{"compound": "clean α-Al2O3(1-102) surface", "system": "etch step CH2F2(g) → CH2F (on 1 Al and 1 O) + F (on 1 Al) (CH2F2 breaking its C-F bond), periodic slab with a lateral area of 1.22 nm²", "method": "transition-state theory on HSE06-D3(BJ)//r2SCAN+rVV10", "remark": "not checked against measurements", "common logarithm of the rate in s⁻¹ per empty site for crossing the barrier from the gas at 1 Torr and 250 °C": -6.9, "common logarithm of the rate in s⁻¹ per empty site for crossing the barrier from the gas at 1 Torr and 600 °C": -3.3, "base-10 logarithm of the first-order rate constant in s⁻¹ for reaction of the adsorbed reactant at 25 °C": -13.3, "base-10 logarithm of the first-order rate constant in s⁻¹ for reaction of the adsorbed reactant at 250 °C": -1.9, "base-10 logarithm of the first-order rate constant in s⁻¹ for reaction of the adsorbed reactant at 600 °C": 4.2}
{"compound": "2×1-reconstructed Ge(001), otherwise H-terminated", "system": "reaction SiCl4(g) → SiCl3* + Cl* (dissociative adsorption; SiCl3 goes to the Ge atom and Cl to the Sn atom) at neighbouring atoms of two dimers in one row (bare Ge and bare Sn), 2.56 nm² slab cell", "method": "transition-state theory on HSE06-D3(BJ)//r2SCAN+rVV10", "remark": "r2SCAN+rVV10 missed its lab check on barriers; a lower path may exist", "lg(r/s⁻¹) per free surface site, gas → TS, 1 Torr, 300 °C": 1.5, "lg(r/s⁻¹) per free surface site, gas → TS, 1 Torr, 400 °C": 1.6, "lg(r/s⁻¹) per free surface site, gas → TS, 1 Torr, 500 °C": 1.6, "log₁₀ of the first-order rate constant for reaction from the adsorbed state, in s⁻¹, at 300 °C": 7.2, "log₁₀ of the first-order rate constant for reaction from the adsorbed state, in s⁻¹, at 400 °C": 7.9, "log₁₀ of the first-order rate constant for reaction from the adsorbed state, in s⁻¹, at 500 °C": 8.5}